Calculated properties

1. tetragonal ScCu2Si2 [I4/mmm, #139]: DFT (r2SCAN) heat of formation -0.53 eV atom⁻¹